Relaxed structures from a DFT study of these cases:
- an O vacancy with 2 N in place of 2 O beside it near the interface of amorphous SiO2 on β-Ga2O3(-201)
- an O vacancy near the interface of amorphous SiO2 on β-Ga2O3(-201)

They can include metastable forms and reference structures, such as a clean host or a free molecule. Learned potentials proposed many of the starting structures, and made any amorphous part.

A periodic cell (Ga60N2O153Si33, charge +2, net moment 2 μB), relaxed in r2SCAN:
248
Lattice="10.5862 0 0 0.3246 10.5813 0 0 0 27.0751" pbc="T T T"
Ga 4.109 6.846 0.304
Ga 8.011 0.603 0.372
Ga 10.279 2.901 0.639
Ga 1.768 4.778 0.684
O 9.792 1.122 0.859
O 3.52 5.182 0.869
O 5.833 7.183 0.913
O 8.068 9.407 0.914
O 1.439 3.045 1.133
O 8.973 6.543 1.081
O 2.079 0.331 1.232
Ga 6.392 8.849 1.3
O 10.779 8.88 1.289
O 6.969 1.647 1.433
O 3.059 8.005 1.409
O 4.132 2.397 1.485
O 6.313 4.494 1.475
O 5.158 10.123 1.536
O 9.101 3.861 1.612
O 0.858 5.973 1.726
Ga 4.57 4.109 2.212
Ga 0.168 0.094 2.28
Ga 5.335 1.228 2.332
Ga 7.46 3.25 2.307
Ga 6.603 6.124 2.338
Ga 9.048 8.468 2.282
Ga 2.489 2.111 2.405
Ga 1.489 7.564 2.428
Ga 3.537 9.624 2.409
Ga 9.712 5.469 2.548
O 7.211 8.014 2.992
O 0.804 1.537 3.331
O 1.725 9.332 3.344
O 9.544 10.065 3.282
O 3.003 3.689 3.426
O 5.101 5.695 3.415
O 10.058 7.3 3.435
O 3.5 0.76 3.459
O 5.799 2.891 3.462
O 7.972 5.332 3.471
O 6.364 0.136 3.674
O 8.529 2.31 3.701
O 4.532 8.58 3.715
O 10.718 4.412 3.79
O 2.318 6.576 3.827
Ga 8.048 0.62 4.16
Ga 10.242 2.699 4.195
Ga 1.86 4.844 4.219
Ga 6.206 9.065 4.248
Ga 4.054 6.899 4.252
Ga 1.573 9.439 5.218
Ga 3.423 0.964 5.284
Ga 5.611 3.098 5.251
Ga 7.796 5.233 5.297
Ga 9.97 7.337 5.285
O 5.089 1.442 5.91
O 7.276 3.583 5.925
O 9.465 5.692 5.947
O 1.045 7.81 5.907
O 3.228 9.883 5.898
O 0.082 0.056 6.017
O 6.612 6.435 6.046
O 8.761 8.524 6.022
O 7.906 0.723 6.062
O 2.256 2.163 6.057
O 10.095 2.837 6.088
O 4.472 4.269 6.112
O 1.71 4.955 6.108
O 3.875 7.066 6.119
O 6.043 9.19 6.096
Ga 9.434 10.063 7.017
Ga 6.125 0.366 7.087
Ga 0.713 1.578 7.061
Ga 8.333 2.47 7.074
Ga 2.891 3.693 7.068
Ga 10.524 4.57 7.099
Ga 5.068 5.83 7.077
Ga 2.117 6.697 7.091
Ga 7.236 7.938 7.082
Ga 4.261 8.831 7.114
O 9.52 1.239 8.099
O 1.127 3.335 8.125
O 5.481 7.592 8.114
O 7.645 9.691 8.096
O 6.785 1.866 8.179
O 8.959 3.981 8.202
O 3.327 5.461 8.152
O 0.584 6.091 8.158
O 2.735 8.221 8.165
O 4.916 10.362 8.187
O 1.703 0.522 8.345
O 3.879 2.637 8.346
O 10.422 8.986 8.278
O 6.084 4.806 8.365
O 8.248 6.87 8.362
Ga 5.579 3.101 8.78
Ga 9.976 7.293 8.798
Ga 3.387 0.962 8.937
Ga 7.781 5.184 8.909
Ga 1.531 9.415 8.852
Ga 9.386 1.402 9.942
Ga 5.308 7.769 9.934
Ga 7.569 9.789 9.918
Ga 1.02 3.454 9.969
Ga 3.197 5.592 9.986
O 9.247 10.286 10.443
O 7.012 8.129 10.508
O 0.459 1.829 10.591
O 2.678 3.936 10.6
O 4.872 6.109 10.624
O 5.523 3.25 10.662
O 9.859 7.334 10.676
O 1.382 9.439 10.706
O 3.238 1.156 10.785
O 10.414 4.615 10.823
O 2.099 6.808 10.835
O 4.297 8.974 10.828
O 7.573 5.305 10.86
O 8.21 2.482 10.975
O 6.348 0.183 11.256
Ga 8.144 7.13 11.578
Ga 5.801 4.854 11.658
Ga 0.537 6.181 11.692
Ga 10.315 9.218 11.654
Ga 6.48 2.057 11.774
Ga 8.901 4.046 11.828
Ga 2.734 8.409 11.767
Ga 1.499 0.759 11.895
Ga 3.585 2.846 11.939
Ga 4.618 10.536 12.05
O 8.672 8.734 12.523
O 10.473 0.202 12.684
O 4.884 1.676 12.713
O 2.912 10.042 12.728
O 4.296 4.476 12.769
O 9.135 5.748 12.831
O 0.598 7.831 12.844
O 2.023 2.332 12.914
Ga 7.776 10.281 12.911
O 1.456 5.124 12.994
O 6.877 3.675 13.059
O 3.669 7.275 13.092
O 9.712 3.009 13.248
O 6.913 6.791 13.296
Ga 9.151 1.259 13.372
Ga 3.114 5.626 13.579
N 5.485 9.523 13.59
Ga 0.853 3.499 13.702
Ga 5.291 7.685 13.861
Si 8.268 6.25 14.148
N 6.432 10.071 14.243
Si 10.797 7.858 14.445
Si 6.813 3.754 14.741
O 9.265 7.338 14.833
O 0.606 9.327 14.948
O 7.766 5.044 15.092
O 1.217 6.803 15.108
O 7.432 2.38 15.344
O 5.351 3.971 15.411
O 0.642 4.096 15.41
O 9.21 0.527 15.506
O 5.02 7.088 15.521
O 3.018 5.238 15.568
Si 1.336 5.43 15.94
Si 0.391 10.445 16.087
O 1.11 1.098 16.255
Si 7.994 1.262 16.381
O 3.073 2.885 16.357
Si 4.056 4.154 16.363
Si 4.916 7.989 16.837
O 3.955 9.317 16.774
O 6.838 0.333 16.982
O 6.444 8.443 17.181
Si 2.065 1.992 17.266
O 0.873 5.768 17.414
O 0.327 9.597 17.438
O 8.861 1.817 17.601
O 4.405 4.618 17.867
O 3.098 1.06 18.053
O 4.227 7.166 18.057
Si 6.746 9.758 18.073
O 8 4.133 18.2
Si 3.796 10.097 18.213
O 1.247 2.868 18.353
O 9.1 6.393 18.741
Si 4.816 5.89 18.844
O 6.416 6.104 18.84
Si 10.718 6.218 18.792
O 5.317 10.063 18.83
Si 8.391 2.712 18.856
Si 0.924 9.206 18.909
O 2.511 9.496 19.016
Si 7.845 5.445 19.143
O 7.976 9.497 19.085
O 0.742 7.636 19.209
O 7.058 2.098 19.541
O 9.661 2.792 19.837
Si 0.575 3.4 19.752
O 0.503 5.018 19.79
O 10.529 10.065 19.874
O 4.236 5.829 20.341
Si 8.988 9.759 20.335
O 7.856 4.944 20.672
Si 6.915 1.503 21.062
O 1.351 2.996 21.08
O 8.092 0.417 21.171
O 5.464 0.822 21.263
O 9.095 8.498 21.34
O 3.285 10.235 21.718
Si 7.254 4.315 22.05
Si 4.343 5.551 21.961
O 3.52 2.261 22.137
O 7.277 2.699 22.075
Si 4.108 0.775 22.151
O 5.692 4.692 22.182
Si 2.31 3.291 22.347
O 2.984 4.758 22.356
O 0.875 8.735 22.56
Si 9.818 8.597 22.799
Si 2.146 9.736 22.831
O 4.475 6.852 22.922
O 8.229 4.864 23.204
O 1.165 0.544 23.305
O 9.268 9.948 23.524
O 9.309 7.285 23.601
O 4.526 0.494 23.686
O 1.46 3.054 23.729
O 3.052 9.165 24.037
Si 8.236 6.178 24.149
O 6.702 6.612 24.245
Si 0.901 1.684 24.395
Si 5.196 7.164 24.378
Si 4.394 9.875 24.648
O 9.905 1.582 24.736
O 5.517 8.743 24.652
Si 8.983 0.222 24.893
O 8.67 5.775 25.64
O 4.26 6.662 25.585
O 7.662 0.703 25.663
O 1.641 1.395 25.826
O 9.932 9.711 25.943
O 4.08 10.457 26.131
O 10.796 7.22 26.319
O 1.814 9.339 26.357
Si 2.256 0.147 26.67
O 10.705 4.637 26.725
Si 0.37 8.768 26.704
Si 9.762 6.034 26.772

A periodic cell (Ga60N2O153Si33, charge +1, net moment 1 μB), relaxed in r2SCAN:
248
Lattice="10.5862 0 0 0.3246 10.5813 0 0 0 27.0751" pbc="T T T"
Ga 4.115 6.845 0.313
Ga 8.014 0.599 0.38
Ga 10.286 2.896 0.642
Ga 1.778 4.773 0.688
O 9.801 1.115 0.849
O 3.532 5.175 0.863
O 5.842 7.18 0.91
O 8.072 9.401 0.908
O 1.449 3.039 1.127
O 8.982 6.538 1.07
O 2.082 0.329 1.229
Ga 6.398 8.846 1.316
O 10.78 8.88 1.277
O 6.971 1.647 1.431
O 3.06 8.006 1.4
O 4.139 2.391 1.485
O 6.321 4.487 1.472
O 5.159 10.119 1.526
O 9.105 3.861 1.603
O 0.862 5.979 1.706
Ga 4.581 4.101 2.22
Ga 0.179 0.085 2.278
Ga 5.339 1.221 2.34
Ga 7.467 3.247 2.314
Ga 6.612 6.117 2.337
Ga 9.059 8.461 2.277
Ga 2.498 2.106 2.41
Ga 1.502 7.553 2.435
Ga 3.548 9.616 2.416
Ga 9.724 5.466 2.547
O 7.225 8.004 2.986
O 0.813 1.532 3.322
O 1.735 9.32 3.336
O 9.553 10.058 3.269
O 3.012 3.684 3.421
O 5.112 5.686 3.412
O 10.072 7.293 3.428
O 3.512 0.75 3.46
O 5.807 2.884 3.464
O 7.984 5.326 3.465
O 6.381 0.113 3.653
O 8.549 2.296 3.682
O 4.555 8.555 3.696
O 0.157 4.401 3.77
O 2.341 6.553 3.814
Ga 8.058 0.611 4.156
Ga 10.255 2.694 4.196
Ga 1.878 4.829 4.245
Ga 4.071 6.884 4.271
Ga 6.221 9.05 4.257
Ga 1.586 9.422 5.22
Ga 3.444 0.944 5.297
Ga 5.619 3.093 5.263
Ga 7.804 5.236 5.298
Ga 9.981 7.324 5.287
O 5.118 1.423 5.888
O 7.298 3.574 5.894
O 9.484 5.67 5.928
O 1.062 7.787 5.886
O 3.249 9.854 5.869
O 0.096 0.044 5.998
O 7.922 0.713 6.042
O 8.767 8.509 6.008
O 2.287 2.157 6.06
O 10.12 2.83 6.079
O 4.476 4.263 6.112
O 1.731 4.939 6.122
O 6.62 6.423 6.056
O 3.889 7.044 6.128
O 6.052 9.168 6.091
Ga 9.438 10.047 7.007
Ga 6.136 0.358 7.096
Ga 0.745 1.56 7.054
Ga 8.344 2.468 7.052
Ga 2.925 3.672 7.112
Ga 10.54 4.562 7.11
Ga 5.081 5.81 7.109
Ga 2.126 6.681 7.105
Ga 7.239 7.936 7.102
Ga 4.269 8.814 7.126
O 9.547 1.221 8.053
O 1.151 3.325 8.128
O 0.576 6.098 8.141
O 5.491 7.568 8.133
O 2.727 8.212 8.137
O 7.657 9.683 8.083
O 4.91 10.353 8.138
O 6.825 1.867 8.152
O 8.969 3.967 8.193
O 3.342 5.446 8.178
O 1.738 0.507 8.328
O 10.434 8.99 8.272
O 3.932 2.605 8.374
O 6.099 4.758 8.367
O 8.262 6.857 8.352
Ga 9.979 7.303 8.812
Ga 5.627 3.052 8.88
Ga 7.786 5.177 8.903
Ga 1.549 9.411 8.856
Ga 3.421 0.931 8.992
Ga 9.41 1.38 9.87
Ga 7.46 9.883 9.918
Ga 1.049 3.445 9.979
Ga 3.241 5.575 10.029
Ga 5.318 7.751 9.973
O 7.019 8.169 10.521
O 9.166 10.318 10.465
O 0.462 1.819 10.573
O 2.705 3.916 10.612
O 5.65 3.238 10.735
O 4.924 6.07 10.662
O 9.857 7.37 10.68
O 4.215 8.952 10.73
O 1.353 9.442 10.697
O 5.999 0.383 10.824
O 3.163 1.153 10.802
O 10.463 4.667 10.771
O 7.617 5.309 10.842
O 2.106 6.801 10.81
O 8.399 2.433 11.084
Ga 8.132 7.136 11.584
Ga 10.271 9.226 11.63
Ga 0.558 6.205 11.703
Ga 8.938 4.15 11.764
Ga 5.82 4.816 11.764
Ga 2.732 8.396 11.761
Ga 1.538 0.713 11.869
Ga 6.39 1.917 11.904
Ga 3.524 2.827 12.002
Ga 4.678 10.47 12.108
O 10.455 0.212 12.638
O 8.706 8.692 12.587
O 2.921 10.007 12.731
Ga 9.255 1.515 12.813
O 4.749 1.672 12.776
O 4.253 4.46 12.805
O 9.178 5.794 12.821
O 0.617 7.848 12.835
O 1.944 2.322 12.932
O 1.472 5.152 13.015
N 7.543 0.965 13.121
O 6.849 3.776 13.114
O 3.652 7.282 13.088
O 9.731 3.196 13.243
Ga 7.409 9.77 13.225
O 6.934 6.761 13.293
N 5.681 9.481 13.413
Ga 3.13 5.651 13.616
Ga 0.87 3.548 13.746
Ga 5.267 7.797 13.843
Si 8.289 6.251 14.146
Si 10.812 7.879 14.435
Si 6.828 3.799 14.778
O 9.285 7.345 14.843
O 0.618 9.349 14.924
O 7.804 5.074 15.138
O 1.233 6.831 15.121
O 7.439 2.421 15.384
O 5.363 3.999 15.47
O 0.647 4.13 15.458
O 4.979 7.115 15.486
O 9.103 0.368 15.618
O 3.017 5.249 15.615
Si 1.342 5.469 15.969
Si 0.333 10.425 16.091
O 1.018 1.12 16.267
Si 7.964 1.251 16.381
O 3.057 2.874 16.372
Si 4.045 4.144 16.389
Si 4.875 7.996 16.808
O 3.905 9.319 16.784
O 6.736 0.374 16.954
O 6.4 8.466 17.167
Si 2.007 1.996 17.254
O 0.873 5.824 17.441
O 0.392 9.529 17.424
O 8.806 1.797 17.63
O 4.377 4.599 17.907
O 4.205 7.157 18.033
Si 6.693 9.79 18.048
O 3.008 1.045 18.063
O 7.998 4.154 18.196
Si 3.753 10.094 18.221
O 1.212 2.892 18.35
O 9.078 6.422 18.748
Si 4.796 5.896 18.837
O 6.396 6.116 18.835
Si 10.696 6.239 18.813
O 5.277 10.083 18.832
Si 8.357 2.728 18.855
Si 0.924 9.194 18.918
Si 7.827 5.464 19.135
O 2.51 9.466 19.07
O 7.94 9.541 19.053
O 0.717 7.639 19.286
O 7.01 2.155 19.554
Si 0.538 3.407 19.749
O 9.626 2.8 19.846
O 0.459 5.024 19.801
O 10.507 10.086 19.838
O 4.226 5.857 20.343
Si 8.965 9.791 20.296
O 7.833 4.963 20.668
O 8.082 0.45 21.14
Si 6.897 1.529 21.061
O 1.321 3.006 21.079
O 5.455 0.833 21.274
O 9.066 8.537 21.317
O 3.271 10.251 21.714
Si 7.239 4.33 22.045
Si 4.329 5.563 21.956
Si 4.091 0.792 22.146
O 3.503 2.278 22.121
O 7.264 2.713 22.088
O 5.674 4.7 22.183
Si 2.289 3.303 22.336
O 2.966 4.77 22.347
O 0.852 8.759 22.542
Si 9.792 8.629 22.774
Si 2.13 9.751 22.82
O 4.465 6.857 22.925
O 8.217 4.885 23.194
O 1.154 0.558 23.3
O 9.25 9.978 23.509
O 9.287 7.315 23.577
O 4.495 0.517 23.687
O 1.453 3.065 23.728
O 3.034 9.172 24.025
Si 8.233 6.197 24.141
O 6.696 6.622 24.258
Si 0.899 1.694 24.397
Si 5.189 7.175 24.376
O 5.508 8.759 24.621
Si 4.376 9.883 24.637
O 9.905 1.589 24.745
Si 8.979 0.228 24.893
O 8.689 5.786 25.622
O 4.257 6.683 25.588
O 7.663 0.706 25.669
O 1.649 1.401 25.821
O 9.93 9.698 25.919
O 4.077 10.453 26.125
O 0.221 7.219 26.307
O 1.809 9.348 26.346
Si 2.256 0.15 26.67
O 10.714 4.632 26.718
Si 0.37 8.767 26.696
Si 9.776 6.032 26.766

A periodic cell (Ga60N2O153Si33, charge -1, net moment 1 μB), relaxed in r2SCAN:
248
Lattice="10.5862 0 0 0.3246 10.5813 0 0 0 27.0751" pbc="T T T"
Ga 4.099 6.847 0.318
Ga 7.996 0.598 0.387
Ga 10.267 2.892 0.664
Ga 1.764 4.767 0.702
O 9.789 1.107 0.834
O 3.519 5.167 0.835
O 5.828 7.181 0.901
O 8.05 9.395 0.89
O 1.437 3.025 1.11
O 8.969 6.542 1.055
O 2.076 0.326 1.218
Ga 6.378 8.845 1.346
O 10.763 8.891 1.259
O 6.939 1.65 1.412
O 3.033 8.006 1.387
O 4.12 2.381 1.481
O 6.298 4.477 1.462
O 5.132 10.117 1.518
O 9.068 3.87 1.576
O 0.831 5.991 1.68
Ga 4.563 4.09 2.228
Ga 0.159 0.074 2.286
Ga 7.444 3.241 2.324
Ga 6.589 6.106 2.333
Ga 9.041 8.456 2.271
Ga 5.318 1.214 2.355
Ga 2.48 2.096 2.414
Ga 3.532 9.607 2.434
Ga 1.484 7.543 2.45
Ga 9.696 5.466 2.554
O 7.212 7.992 2.975
O 0.793 1.528 3.305
O 1.712 9.313 3.33
O 9.528 10.052 3.254
O 2.982 3.683 3.397
O 5.083 5.678 3.386
O 10.05 7.287 3.417
O 3.494 0.742 3.462
O 5.784 2.873 3.466
O 7.955 5.309 3.454
O 6.379 0.081 3.622
O 8.546 2.266 3.643
O 0.151 4.37 3.72
O 4.56 8.523 3.666
O 2.339 6.522 3.784
Ga 8.041 0.598 4.18
Ga 10.234 2.68 4.215
Ga 1.854 4.813 4.262
Ga 4.058 6.866 4.289
Ga 6.211 9.033 4.278
Ga 1.542 9.419 5.239
Ga 3.413 0.928 5.318
Ga 5.59 3.08 5.283
Ga 7.767 5.229 5.309
Ga 9.931 7.329 5.298
O 1.034 7.76 5.838
O 3.228 9.82 5.829
O 5.102 1.394 5.858
O 7.287 3.547 5.851
O 9.468 5.646 5.87
O 0.045 0.042 5.986
O 7.886 0.715 6.043
O 6.57 6.418 6.025
O 8.708 8.52 5.971
O 2.255 2.148 6.056
O 10.091 2.814 6.073
O 4.43 4.258 6.082
O 1.682 4.921 6.113
O 3.85 7.024 6.12
O 6.011 9.155 6.088
Ga 9.38 10.044 7.039
Ga 6.092 0.362 7.131
Ga 0.701 1.555 7.08
Ga 8.297 2.467 7.085
Ga 2.9 3.657 7.138
Ga 10.496 4.558 7.121
Ga 5.047 5.787 7.134
Ga 2.072 6.664 7.107
Ga 7.191 7.928 7.121
Ga 4.227 8.79 7.137
O 9.501 1.208 8.067
O 6.77 1.883 8.148
O 1.115 3.31 8.125
O 8.933 3.974 8.149
O 3.278 5.416 8.143
O 0.511 6.104 8.122
O 5.446 7.543 8.119
O 2.665 8.203 8.1
O 7.608 9.68 8.08
O 4.854 10.344 8.1
O 10.401 8.949 8.228
O 1.722 0.472 8.286
O 6.09 4.707 8.333
O 8.245 6.821 8.284
O 3.933 2.586 8.372
Ga 7.758 5.168 8.931
Ga 9.919 7.296 8.872
Ga 1.497 9.397 8.86
Ga 3.394 0.915 9.001
Ga 5.603 3.043 9.012
Ga 9.343 1.333 9.919
Ga 0.993 3.404 9.997
Ga 3.152 5.547 10.01
Ga 5.271 7.694 10.001
Ga 7.369 9.861 9.957
O 6.995 8.117 10.449
O 9.108 10.244 10.421
O 0.435 1.754 10.518
O 4.84 5.989 10.54
O 2.654 3.882 10.59
O 5.903 0.434 10.748
O 9.773 7.352 10.721
O 4.12 8.911 10.661
O 1.257 9.414 10.676
O 3.109 1.138 10.783
O 5.598 3.258 10.85
O 10.408 4.613 10.777
O 7.652 5.255 10.8
O 1.994 6.765 10.755
O 8.344 2.403 11.072
Ga 0.454 6.184 11.686
Ga 2.631 8.382 11.718
Ga 10.149 9.181 11.651
Ga 8.858 4.099 11.783
Ga 7.932 7.084 11.756
Ga 1.465 0.697 11.858
Ga 5.786 4.929 11.885
Ga 6.379 1.863 12.031
Ga 3.529 2.804 11.969
Ga 4.629 10.438 12.1
O 10.374 0.189 12.612
O 8.594 8.638 12.643
O 2.856 9.992 12.687
O 4.675 1.623 12.792
O 4.181 4.424 12.833
O 6.399 6.508 12.751
O 0.65 7.88 12.823
Ga 9.11 1.432 12.921
O 1.913 2.299 12.885
O 9.146 5.808 12.852
O 1.381 5.147 13.018
O 3.512 7.28 13.038
O 6.894 3.76 13.155
O 9.702 3.145 13.25
N 5.631 9.407 13.329
Ga 7.351 9.84 13.274
N 7.438 1 13.356
Ga 3.062 5.641 13.567
Ga 5.233 7.692 13.632
Ga 0.845 3.502 13.71
Si 0.424 7.947 14.442
Si 9.12 5.861 14.524
Si 6.904 3.882 14.793
O 9.512 7.424 14.906
O 0.829 9.414 14.933
O 7.742 5.261 15.131
O 1.421 6.85 15.098
O 4.982 7.16 15.376
O 0.826 4.032 15.473
O 5.433 4.032 15.482
O 9.252 0.451 15.605
O 7.608 2.644 15.579
O 3.083 5.241 15.643
Si 1.414 5.452 15.927
Si 0.456 10.475 16.082
O 1.148 1.147 16.299
Si 8.066 1.306 16.337
O 3.204 2.855 16.43
Si 4.127 4.169 16.389
Si 4.931 8.033 16.686
O 3.967 9.371 16.747
O 6.835 0.392 16.876
O 6.459 8.488 17.077
Si 2.118 2.019 17.283
O 0.86 5.828 17.376
O 0.466 9.563 17.414
O 8.869 1.736 17.684
O 4.445 4.635 17.919
O 4.295 7.205 17.961
Si 6.776 9.804 17.953
O 3.067 1.054 18.147
O 8.079 4.171 18.183
Si 3.837 10.101 18.201
O 1.295 2.92 18.364
O 9.128 6.449 18.745
Si 8.413 2.735 18.837
Si 4.856 5.957 18.795
O 6.461 6.148 18.842
Si 10.745 6.254 18.767
O 5.378 10.098 18.782
Si 1.006 9.201 18.89
O 8.018 9.546 18.981
Si 7.885 5.479 19.116
O 2.599 9.442 19.052
O 0.784 7.645 19.246
O 7.04 2.218 19.547
Si 0.588 3.435 19.735
O 9.675 2.831 19.845
O 0.52 5.052 19.774
O 10.584 10.077 19.832
Si 9.021 9.807 20.233
O 4.271 5.94 20.311
O 7.896 4.976 20.654
Si 6.937 1.552 21.029
O 8.125 0.473 21.071
O 1.346 3.038 21.085
O 5.497 0.849 21.271
O 9.086 8.57 21.287
O 3.3 10.273 21.699
Si 4.37 5.6 21.909
Si 7.278 4.346 22.015
Si 4.125 0.809 22.131
O 3.54 2.297 22.109
O 7.298 2.726 22.079
O 5.713 4.727 22.132
Si 2.33 3.328 22.324
O 3.014 4.791 22.309
O 0.863 8.791 22.531
Si 9.797 8.666 22.748
Si 2.147 9.778 22.798
O 4.492 6.871 22.911
O 8.236 4.908 23.181
O 1.181 0.592 23.273
O 9.257 10.017 23.485
O 9.285 7.351 23.551
O 4.511 0.532 23.678
O 1.502 3.087 23.725
O 3.045 9.19 24.003
Si 8.249 6.22 24.129
O 6.709 6.632 24.256
Si 0.933 1.714 24.387
Si 5.202 7.186 24.37
O 5.521 8.773 24.594
Si 4.387 9.894 24.623
O 9.938 1.603 24.732
Si 9 0.248 24.886
O 8.714 5.806 25.602
O 4.265 6.707 25.581
O 7.687 0.73 25.661
O 1.684 1.403 25.801
O 9.937 9.693 25.886
O 4.086 10.448 26.114
O 0.228 7.225 26.297
O 1.809 9.358 26.325
Si 2.265 0.15 26.669
O 10.709 4.63 26.71
Si 0.372 8.773 26.688
Si 9.786 6.036 26.77
